Calculated properties

[r2SCAN ΔSCF on r2SCAN+rVV10 geometries] a-HfO₂ (6.7 OH/nm²), surface O atom (bonded to H and Hf, and to Al of the adsorbate; donating an H bond to O; 1.3 Å below the adsorbate-free surface's top heavy atom) beside intact adsorbed AlEt3, areal coverage of 0.84 per square nanometer (remark: its lab check passed, but had no case like this; one small patch, and a learned potential made the glass): O 1s binding energy (referenced to the vacuum level of the adsorbate-free surface, calibrated to one measured line) = 535.99 eV, O 1s CLS relative to the substrate component = 1.65 eV, initial-state term of ΔEB(O 1s) relative to the substrate line = 0.64 eV, core-hole screening contribution to the O 1s BE shift relative to the substrate signal = 1.01 eV